DFT results

1. initially clean m-HfO₂(-111) carrying 3.1 added HCl per nm², recoil ejection of HfCl from the surface, recoil group: whole HfCl, direction: outward normal, Hf-O bonds to surface: 5, depth of group's Hf below highest atom: 2.47 Å, cell: 1.31 nm², temperature: 0 K: HSE06 on r²SCAN geometries (remark: not checked against measurements) single-point removal energy of neutral HfCl with no geometry optimization 20.15 eV